Simulation summary

amorphous In-Ga-Zn oxide (In:Ga:Zn = 1:1:2), interstitial H (charge 0; as H on metal; nearest metals Zn at 1.7 Å, In at 1.8 Å, Zn at 2.7 Å, Ga at 3.3 Å and In at 3.4 Å); DFT (r2SCAN) (remark: not checked against measurements; a learned potential made the glass; the structure isn't a minimum in HSE06; this form is never the stable one in HSE06); standard deviation of the whole ESR pattern from In, Ga and H hyperfine splittings: 23.6 mT; standard deviation of the whole ESR pattern from In, Ga and H hyperfine splittings (without the nucleus that adds most): 16.1 mT; participation ratio of the spin (as a share of a cell of about 160 atoms): 0.072
amorphous InGaO_x (In/Ga = 3/1), O vacancy (charge +1; the missing O was bonded to 3 In; nearest metals In at 2.1 Å, In at 2.3 Å, In at 2.4 Å, In at 2.8 Å and Ga at 3.7 Å); LAK on r²SCAN geometries (remark: not checked against measurements; a learned potential made the glass; it may ionize in a larger cell; this form is never the stable one in HSE06); standard deviation of the whole ESR pattern from In, Ga and H hyperfine splittings: 145.3 mT; standard deviation of the whole ESR pattern from In, Ga and H hyperfine splittings (without the nucleus that adds most): 72.1 mT; participation ratio of the spin (as a share of a cell of about 180 atoms): 0.085